r2SCAN with HSE06 band edges gives YSb on α-Ga2O3(0001) (remark: this method failed its lab check) a φ_Bn of 0.76 eV and a φ_Bp of 3.86 eV.
r2SCAN+rVV10 with HSE06 band edges predicts that ML WSe2 supported on Ni (100) (remark: this method failed a lab check: a barrier's change between two contacts, against spectra) has a φ_Bn of 0.846 eV and a φ_Bp of 0.903 eV.